Computed values

compound & system & functional & Bader charge of the reacting Si atom at the transition state [e] & Bader charge of the reacting H atom at the transition state [e] & Bader charge of the reacting Hf atom at the transition state [e] & Bader charge of the reacting N atom at the transition state [e] \\
\hline
α-cristobalite SiO2(101) with 4.9 Si-H per nm² & reaction Si-H* + Hf(NEtMe)4 → Si-Hf(NEtMe)3* + HNEtMe (Hf(NEtMe)4 = tetrakis(ethylmethylamido)hafnium), 1.63 nm² cell & r2SCAN+rVV10 & 2.07 & 0.29 & 2.38 & -1.22 \\